Compound  Space group  Case  Method  Young's modulus (at small strain) [GPa]
HfO$_{2}$  P2$_{1}$/c  monoclinic baddeleyite, a < b < c, β = 100°, under uniaxial compressive stress along [001]  r2SCAN meta-GGA  203
NiSi  Pnma  MnP-type, b < a < c, uniaxial tension along [100], all other stress components relaxed  r2SCAN meta-GGA  183
CdTe  F$\bar{4}$3m  [110] tensile deformation with full transverse and shear relaxation  r2SCAN meta-GGA  40
GaAs  F$\bar{4}$3m  [221] tensile deformation with full transverse and shear relaxation  r2SCAN meta-GGA  131
CoSi$_{2}$  Fm$\bar{3}$m  fluorite structure, uniaxial tension along [100], all other stress components relaxed  r2SCAN meta-GGA  143
Cu  Fm$\bar{3}$m  [100] tensile deformation with full transverse and shear relaxation  r2SCAN meta-GGA  83
BN  P6$_{3}$/mmc  layered hexagonal structure, in tension along [0001], other stresses relaxed  r2SCAN+rVV10  37
TaN  P-6m2  WC-type structure, in compression along [2-1-10], other stresses relaxed  r2SCAN meta-GGA  595